Simulation summary

- Al$_{8}$IrTi$_{2}$ [No. 123]: DFT-HSE06 density of states within about 0.4 eV of the Fermi energy 0.350 states/eV per atom
- ZnPtMg [No. 216]: DFT-PBEsol bulk elastic modulus 94 GPa
- AlW$_{3}$ [No. 223], Zn$_{Al}$ defect, 1 in 8: DFT-r2SCAN substitutional energy 1.05 eV
- Cu$_{4}$CaP$_{2}$ [No. 136], (001) facet, 9.4 Å film: DFT-PBEsol work function 4.19 eV
- CrCsSe$_{2}$ [No. 166], Sb$_{Se}$ defect, 1 in 14: PET-OMat-S (machine-learned potential) substitutional energy 1.95 eV
- RuMoNb$_{6}$ [No. 139]: DFT-r2SCAN unit-cell parameter a 4.567 Å, unit-cell parameter c 13.09 Å
- B5As3Sb2 [C2], (100) surface, 15.7 Å film: PET-MAD-S 1.6 (machine-learned potential) γ$_{surf}$ 1.69 J m-2
- Sn$_{2}$CoY$_{6}$ [No. 157], Vac$_{Sn}^{0}$ defect, 27-atom cell: DFT-HSE06 density of states within about 0.4 eV of the Fermi energy 0.913 states/eV per atom
- Bi$_{2}$In$_{2}$Sr$_{2}$As [No. 12], Vac$_{In}^{0}$ defect, 28-atom cell: r2SCAN+SOC density of states within about 0.4 eV of the Fermi energy 0.326 states/eV per atom
- SnZrSe$_{4}$ [No. 36], free-standing 2D crystal, 2 layers: r2SCAN+D3(BJ) IP 5.09 eV
- DyFe4Si2 [P42/mnm]: DFT-HSE06 net magnetization 2.17 Bohr magnetons per atom
- ZrRhAs [P-62m], (10-10) surface, 5.7 Å film: HSEsol calculated electronic band gap 0.00 eV